Computed values

* CsBaInTe3 (Cmcm): r²SCAN+rVV10 theoretical density 4.85 g/cc, decomposition energy ΔEd (compound minus competing phases) 49 meV per atom, cohesive energy 3.46 eV atom⁻¹
* platinum digermanide (PtGe2) (#58): r²SCAN+rVV10 theoretical density 10.76 g/cc, decomposition energy ΔEd (compound minus competing phases) 10 meV per atom, cohesive energy 5.08 eV atom⁻¹, electronic density of states at the Fermi level N(EF) 0.33 per eV per atom
* Y2Hf2O5Se2 (I4/mmm): DFT-r2SCAN theoretical density 6.77 g/cc, decomposition energy ΔEd (compound minus competing phases) 35 meV per atom, cohesive energy 6.97 eV atom⁻¹
* CsCaAl6Ge2 (P4/mmm): DFT-PBE theoretical density 3.25 g/cc, decomposition energy ΔEd (compound minus competing phases) 21 meV per atom, cohesive energy 3.25 eV atom⁻¹, electronic density of states at the Fermi level N(EF) 0.21 per eV per atom